DFT results

r2SCAN + T-matrix and Boltzmann transport gives a Sb dopant on a Ga site (SbGa) in alpha-gallium nitride (charge state 0, defect concentration 1×10²⁰ cm⁻³, orientational average) (remark: this method missed its lab check) a phononic thermal conductivity kph at 200 K of 121 W/mK, a phononic thermal conductivity kph at 400 K of 71.1 W/mK and a phononic thermal conductivity kph at 600 K of 53.6 W/mK.
r2SCAN + T-matrix and Boltzmann transport gives a Ga dopant on a Ge site (GaGe) in zinc-blende Ge0.5Si0.5 (ordered cell, defect charge -1, defect density 1e20 cm⁻³, scattering by free carriers not included) (remark: this method missed its lab check on dopants that give free carriers; the real, disordered material conducts heat much less well) a phononic thermal conductivity kph at 200 K of 171 W/mK, a phononic thermal conductivity kph at 400 K of 87.2 W/mK and a phononic thermal conductivity kph at 600 K of 57.5 W/mK.
r2SCAN + T-matrix and Boltzmann transport predicts that an In dopant on a Si site (InSi) in 4H-silicon carbide (4H, hex. Si site, net charge -1, 1E+20 defects/cc, excl. free-carrier scattering, orientation avg.) (remark: this method missed its lab check on dopants that give free carriers; the defect's scattering is probably a little low) has a phononic thermal conductivity kph at 200 K of 253 W/mK, a phononic thermal conductivity kph at 400 K of 127 W/mK and a phononic thermal conductivity kph at 600 K of 88.1 W/mK.
PBEsol (partly with r2SCAN force constants) + T-matrix and Boltzmann transport gives Bi on As's site in zinc-blende GaAs in F-43m (neutral, 1e20 defects/cm³) (remark: the same calculation in r2SCAN missed its lab check) a phononic thermal conductivity kph at 200 K of 29.1 W/mK, a phononic thermal conductivity kph at 400 K of 16.1 W/mK and a phononic thermal conductivity kph at 600 K of 11.1 W/mK.
r2SCAN + T-matrix and Boltzmann transport predicts that a Se dopant on an O site (SeO) in beta-gallium oxide in C2/m, #12 (O_3c site (2 oct. Ga nearest neighbors), charge-neutral, defect conc. 1E20/cm³, directional avg.) (remark: this method missed its lab check) has a phononic thermal conductivity kph at 200 K of 25.6 W/mK, a phononic thermal conductivity kph at 400 K of 12.1 W/mK and a phononic thermal conductivity kph at 600 K of 8.05 W/mK.
r2SCAN + T-matrix and Boltzmann transport gives a vacancy on In's site in bixbyite In2O3 in Ia-3 (S6-symmetric In site, charge -3, no free-carrier scattering, 1e20 defects/cm³) (remark: this method missed its lab check on dopants that give free carriers; the defect's scattering is probably a little low; a lower structure may have been missed; this charge state may not be the stable one) a phononic thermal conductivity kph at 200 K of 13.2 W/mK, a phononic thermal conductivity kph at 400 K of 7.30 W/mK and a phononic thermal conductivity kph at 600 K of 5.28 W/mK.
HSE06 (partly with r2SCAN force constants) + T-matrix and Boltzmann transport gives an Ag substitutional (AgSi) in c-silicon (1E20 defects/cc, defect charge +1, free-carrier scattering off) (remark: the same calculation in r2SCAN missed its lab check on dopants that give free carriers; may not be converged in the phonon mesh; rough, as its electronic state depends on the k-points; rough, as an atom is too loosely held to be harmonic; the force constants are rough) a phononic thermal conductivity kph at 200 K of 45.0 W/mK, a phononic thermal conductivity kph at 400 K of 31.9 W/mK and a phononic thermal conductivity kph at 600 K of 25.3 W/mK.
PBEsol (partly with r2SCAN force constants) + T-matrix and Boltzmann transport predicts that a vacancy on N's site in beta-Si3N4 in P63/m (2c (on the threefold axis) N site, charge +1, no free-carrier scattering, 1e20 defects/cm³, averaged over directions) (remark: the same calculation in r2SCAN missed its lab check on dopants that give free carriers; the defect's scattering is probably a little low; this method makes the pure crystal's conductivity far too high; a lower structure may have been missed; this charge state may not be the stable one) has a phononic thermal conductivity kph at 200 K of 127 W/mK, a phononic thermal conductivity kph at 400 K of 67.8 W/mK and a phononic thermal conductivity kph at 600 K of 46.8 W/mK.